| Crystal | Symmetry | Theory | Result |
|---|---|---|---|
| ordered Sn0.25Si0.75C | P3m1, No. 156 | revTPSS | volume 11.7 Å³ per atom |
| CsRbAu2 | P4/mmm | PET-OMat-S (machine-learned potential) | min. optical phonon freq. at Γ (imag. as negative) 32.61 cm⁻¹ |
| AlYO3 | R3m, No. 160 | SevenNet-0 (machine-learned potential) | G_VRH 68.39 GPa; E_VRH 180.7 GPa; C11 228.8 GPa; C12 118.7 GPa; C13 140.4 GPa; C33 273.7 GPa |
| HfMg4SiO8 | C2/m, No. 12 | DFT-PBE | computed minimum direct band gap 3.429 eV |